Computed values

Formula; Space group; System; Theory; Remark; Result
Al-terminated Al₃Ti(110) with one Ti atom 1.3 Å below the surface replaced by Ge; -; Ge relaxes off the site; rev-vdW-DF2; -; "height of Ge above the clean surface's top atoms 0.19 Å; displacement of Ge from the lattice site 1.44 Å; distance from Ge to the nearest Al 2.71 Å; Bader charge of Ge -1.07 e; largest displacement of a host atom 0.23 Å"
dissociative electron attachment to gas-phase ZrHF₂ yielding F⁻ and ZrHF; -; -; CCSD(T)//ωB97X-D3(BJ); not checked against measurements; thermochemical threshold energy at 0 K 3.67 eV
MoSi2; I4/mmm; C11b structure, under a constant hydrostatic pressure of 4 GPa, in tension along [100], other stresses relaxed, stress and strain counted from the hydrostatic state; r2SCAN meta-GGA; -; "stiffness of the softest long-wavelength acoustic wave (at 10% tensile strain) 118.2 GPa; stiffness of the softest long-wavelength acoustic wave (at 12.5% tensile strain) 98.0 GPa"
isolated slab with 8 metal-atom layers built from bulk P21/c ZrO₂ in the (1̄01) orientation; -; with 3 H2O taken up on each face per 35 Å² cell; r2SCAN+rVV10; "not checked against measurements; sensitive to the arrangement of H; the k-mesh can miss a band edge"; "ionisation energy (mean of both faces) 6.46 eV; electron affinity (mean of both faces) 2.13 eV; theoretical band gap (counting any surface states) 4.3 eV"
aqueous cleavage of the Ge-S bond of Ge(OH)3-SGeH3 (a cluster model of sulfur-passivated germanium) by H2O2 (keeping its O-O bond); -; 3 further explicit waters, etchant at 1 mol/L, associative path; ωB97M-V/SMD//B3LYP-D4; this method missed its lab check; Gibbs energy of the product complex relative to the separated reactants (25 °C) 52.1 kJ/mol
Si-doped antipolar orthorhombic Pbca HfO₂ with 6.25% of the cation sites occupied by Si; -; clamped to the polar phase's (111) plane at +2% biaxial strain, in its own lowest orientation, one quasi-random Hf30Si2O64 cell; HSE06 on r2SCAN+rVV10 geometries; "not checked against measurements; the polar phase is strongly distorted"; "highest filled level relative to the polar Pca21 film's (aligned at the anions) 0.12 eV; lowest empty level relative to the polar Pca21 film's (aligned at the anions) -0.38 eV"
Cl-terminated Si(100)-(2×1) (one Cl per dimer atom); -; "etch step (*Si)2SiCl2 + H2O(g) → (*Si)SiCl2(OH) + *SiH (H2O breaking the Si-Si back bond; once the site has reacted with 1 Cl2), 1.18 nm² cell"; r2SCAN+rVV10; "includes the strain of a crowded layer; its k-points omit Γ, so the gap may be too wide"; "highest occupied level of the slab (before the step, relative to vacuum) -6.17 eV; lowest unoccupied level of the slab (before the step, relative to vacuum) -4.55 eV"
gas-phase ligand exchange Ta((CH3)3CN)(N(CH3)2)3 + Si2H6 → TaH((CH3)3CN)(N(CH3)2)2 + CH3N(CH3)SiH2SiH3; -; -; ωB97X-D3(BJ); -; "activation entropy at 298 K and 1 bar (from separated reactants, singlet path) -208.1 J/(mol K); zero-point contribution to the activation enthalpy (from separated reactants, singlet path) 13.6 kJ/mol"
amorphous WO3 with 4.1 OH per nm² (a model of tungsten's native oxide); -; reaction O-H* + MoCl5 → O-MoCl4* + HCl, 1.46 nm² cell, gas at 10 Pa; transition-state theory on HSE06-D3(BJ)//r2SCAN+rVV10; "r2SCAN+rVV10 missed its lab check on sticking probabilities; a lower path may exist; one patch of a glass that a learned potential made"; "log10 of the net rate per site in s⁻¹, ignoring competing reactions (150 °C) -1.2; log10 of the net rate per site in s⁻¹, ignoring competing reactions (250 °C) 1.1; log10 of the net rate per site in s⁻¹, ignoring competing reactions (350 °C) 1.0; log10 of the net rate per site in s⁻¹, ignoring competing reactions (450 °C) 0.9"
gas-phase reaction between WOF₄ and atomic H yielding WOF₃ and HF by abstraction; -; -; r2SCAN-D4//ωB97X-D3(BJ); "the same calculation in ωB97M-V missed its lab check on activation energies; strong spin-orbit coupling is left out"; activation enthalpy at 298 K (from separated reactants, doublet path) 44.7 kJ/mol
electron-impact cracking of ClNO gas to NO⁺ + Cl + 2e⁻; -; -; ωB97M-V//ωB97X-D3(BJ); not checked against measurements; thermochemical threshold energy at 0 K 10.89 eV
amine-functionalized monoclinic HfO₂(001) bearing 3.8 bridging NH₂ and 3.8 bridging OH groups per square nanometer; -; "surface N atom (bonded to 2 H and 2 Hf; level with the surface's top heavy atom; one of 4 alike)"; r2SCAN on r2SCAN+rVV10 geometries; the surface is metastable, as it has a lower form; "Bader charge of N (ground state) -1.39 e; Bader charge of N (with the core hole, counting its charge) -1.31 e"
Si₂H₆* → SiH₃SiH₂* + H* on Rh(111) precovered with 9.9 Si/nm²; -; 1.01 nm² cell; rev-vdW-DF2; not checked against measurements; reaction energy (each species adsorbed separately) -1.10 eV
gas-phase reaction Se(NMe2)2 + H2O → Se(NMe2)(OH) + HNMe2; -; -; r2SCAN-D4//PBE0-D3(BJ); not checked against measurements; reaction enthalpy at 298 K 22.7 kJ/mol
gas-phase dissociation V(O)H2⁺ (rearranged) → VH2⁺ (rearranged) + O; -; -; ωB97M-V//ωB97X-D3(BJ); "not checked against measurements; unsure, as CCSD(T) disagrees"; dissociation energy at 0 K 5.45 eV
β-gallium sesquioxide; C2/m; pair made of a vacant gallium site and an aluminum atom occupying a gallium lattice site, charge -1, spin 1, on the Ga site with 4 O at a mean 1.84 Å and the Ga site with 4 O at a mean 1.84 Å, about C2h symmetry, nucleus: Ga with 6 O at 1.92 to 2.11 Å, 3.46 Å from the atom with the most spin, mean of 2 alike; HSE06 hybrid DFT; -; "quadrupole coupling eQVzz/h of ⁶⁹Ga 13.1 MHz; field-gradient asymmetry η 0.11; net spin on the atom (in its Voronoi cell) -0.001 electrons"
non-crystalline InGaZnO₄; -; "In atom (bonded to 6 O; 3.42 Å from the defect) at interstitial H (charge -1; as H on metal; nearest metals Zn at 1.7 Å, Ga at 1.7 Å, Ga at 3.1 Å, In at 3.4 Å and In at 3.4 Å)"; LAK on r2SCAN geometries; "such values missed their lab check, which had only other elements; a learned potential made the glass; usually not the lowest form at this charge; includes a lasting rearrangement of the glass; the sign means little, as η is near 1"; quadrupole coupling C_Q of ¹¹⁵In -313 MHz
gaseous V(OH)2; -; name: dihydroxovanadium; binary-encounter-Bethe (BEB) theory on Hartree-Fock orbitals with an ωB97M-V threshold; "not checked against measurements; Hartree-Fock's electronic state may differ from DFT's"; "total electron-impact ionization cross section at 8 eV 0.0133 Å²; total electron-impact ionization cross section at 10 eV 0.136 Å²; total electron-impact ionization cross section at 12 eV 0.253 Å²; total electron-impact ionization cross section at 15 eV 0.934 Å²; total electron-impact ionization cross section at 20 eV 2.34 Å²; total electron-impact ionization cross section at 30 eV 4.44 Å²"
amorphous phase of In-Ga-Zn-O with 3:1:2 cation stoichiometry; -; "O atom (bonded to 3 In and 1 Zn; 3.11 Å from the defect) at an O vacancy holding one H (charge +1; as H on metal; the missing O was bonded to 2 In and 1 Ga; nearest metals In at 2.0 Å, In at 2.4 Å, Ga at 2.4 Å, Ga at 3.2 Å and Zn at 3.5 Å)"; LAK on r2SCAN geometries; "such values missed their lab check; a learned potential made the glass"; quadrupole coupling C_Q of ¹⁷O 3.89 MHz
4H-carborundum; P6₃mc; rhodium atom occupying a carbon lattice site, 4H polytype, quasi-cubic (k) C site, charge +1, no free-carrier scattering, 1e20 defects/cm³, averaged over directions; r2SCAN + T-matrix and Boltzmann transport; "this method missed its lab check on dopants that give free carriers; the defect's scattering is probably a little low"; "lattice thermal conductivity at 200 K 185 W/(m K); lattice thermal conductivity at 400 K 104 W/(m K); lattice thermal conductivity at 600 K 76.8 W/(m K)"
reaction Ru(CH2CHCHCH2)(CO)3(g) + 1/3 (CH3)3CNH2(g) → Ru(s) + CH2CHCHCH2(g) + 5/6 CH3CCH(g) + 3/2 CO2(g) + 1/3 HCN(g); -; -; optB88-vdW//rev-vdW-DF2; this method missed its lab check, putting depositions too far uphill; "electronic reaction energy 1.73 eV; reaction free energy with each gas at 1 bar (200 °C) -0.02 eV; reaction free energy with each gas at 1 bar (300 °C) -0.36 eV; reaction free energy with each gas at 1 bar (400 °C) -0.69 eV"
the reaction AlH(CH3)2Cl* + Cu* → Al(CH3)2Cl* + CuH* on Al-terminated θ-CuAl2(001); -; -; RPBE//rev-vdW-DF2; "an adsorbate has partly split; the surface itself rearranges"; activation barrier from the separately adsorbed reactants 0.47 eV
NbRh₃; P6₃/mmc; (10-10) top surface, current along [0001], single crystal with fully diffuse surfaces; r2SCAN + a Boltzmann size-effect model; "not checked against measurements; its bulk resistivity comes from a calculation that missed its lab check"; "thin-film resistivity at 295 K (5 nm thick) 15.0 μΩ cm; thin-film resistivity at 295 K (10 nm thick) 12.8 μΩ cm; thin-film resistivity at 295 K (20 nm thick) 11.6 μΩ cm"
a-TiO₂ slab with 4.1 surface OH per nm²; -; reaction HfCpCl3 → Hf(C5H5)Cl2* + Cl* (HfCpCl3 = trichloro(cyclopentadienyl)hafnium), 1.46 nm² cell; r2SCAN+rVV10; "this method missed its lab check on barriers; one patch of a glass that a learned potential made; the saddle may be that of another motion"; "activation barrier (from the adsorbed state) 0.39 eV; transition-state energy (relative to the separated reactants) -1.43 eV"
interstitial O in non-crystalline In-Zn oxide of metal ratio In:Zn = 1:2; -; charge -2, as an oxide ion, with O bonded to Zn at 2.08 Å, In at 2.14 Å, In at 2.20 Å, In at 2.39 Å; r2SCAN meta-GGA; a learned potential made the glass; "highest harmonic wavenumber of the defect's atoms, with the host held 486 cm-1; Bader charge of that O -1.29 e"
clean W(110); -; "reaction HfCp(NMe2)3 → C11H22HfN3* + H* (by C-H scission; HfCp(NMe2)3 = (cyclopentadienyl)tris(dimethylamido)hafnium) at a full inhibitor layer of 1-hexyne (bound by BuCCH → C6H9* + ½ H2; 5.4 per nm²), less one molecule per cell,, 1.48 nm² cell"; r2SCAN+rVV10; "not checked against measurements; a product has no bond to the surface, and might desorb"; reaction energy (from the separated reactants to the adsorbed products) 0.15 eV
clean Si(001)-(2×1) with one Ge atom in the nearest equivalent top-layer site not bonded to the reaction site; -; reaction SiH3CH3(g) → SiH2CH3* + H* (dissociative adsorption) at the two atoms of one dimer (bare Si and bare Si), 2.36 nm² cell; transition-state theory on HSE06-D3(BJ)//r2SCAN+rVV10; r2SCAN+rVV10 missed its lab check on barriers; "log10 of the rate of crossing the barrier in s⁻¹ (from the gas at 1 Torr, per free site, 400 °C) 4.2; log10 of the rate of crossing the barrier in s⁻¹ (from the gas at 1 Torr, per free site, 600 °C) 3.7; log10 of the rate of crossing the barrier in s⁻¹ (from the gas at 1 Torr, per free site, 800 °C) 3.5; log10 of the rate of crossing the barrier in s⁻¹ (from the gas at 1 Torr, per free site, 1000 °C) 3.3; log10 of the rate constant of crossing the barrier in s⁻¹ (from the adsorbed state, 400 °C) 9.6; log10 of the rate constant of crossing the barrier in s⁻¹ (from the adsorbed state, 600 °C) 10.2"
gaseous AlC6H16NO in the saturated vapor over solid Al2(C2H6NO)2(Et)4 (C2H6NO has SMILES NCC[O-]); -; molecular crystal, space group P21/c, 2 formula units per primitive cell; r2SCAN+rVV10//rev-vdW-DF2; "the same calculation in rev-vdW-DF2 missed its lab check on differences between like compounds; melting and decomposition are ignored"; mole fraction (at the temperature where the vapor pressure is 1 Torr) 0.051
zinc-blende boron monoarsenide; -; antimony atom occupying a boron lattice site; r2SCAN with HSE06 band edges; -; "transition level above valence band (+1/0) 1.41 eV; transition level below conduction band (+1/0) 0.42 eV"
polar orthorhombic (Pca21) HfO₂ with Co on 3.12% of the cation sites and compensating vacancies on 1.56% of the O sites; -; stress-free, one quasi-random Hf31CoO63 cell, lowest unconstrained path found for polarization reversal in 32 formula units; HSE06 on r2SCAN+rVV10 geometries; -; theoretical band gap (at the transition state) 4.3 eV
gas-phase reaction Ru(C2H5)Cp(CO)2 + SiH(NH2)3 → RuH(C2H5)(CO)2 + Si(NH2)3(cyclo[CHCHCHCHCH]); -; "second reactant: a molecular model of a hydride on nitride; surface modeled: silicon nitride"; ωB97X-D3(BJ); -; "Si-C distance (new bond in the second product) 1.91 Å; Si-C Mayer bond order (new bond in the second product) 0.92; Hirshfeld charge on the Si in the second product 0.45 e"
monoclinic (P21/c) Hf₀.₅Zr₀.₅O₂ where La and Ga occupy 6.25% and 6.25% of the cation sites and compensating vacancies occupy 3.12% of the O sites; -; stress-free, one quasi-random Hf14Zr14La2Ga2O62 cell; DFT (PBEsol); not checked against measurements; "shortest edge of the pseudocubic cell 5.134 Å; middle edge of the pseudocubic cell 5.191 Å; longest edge of the pseudocubic cell 5.296 Å"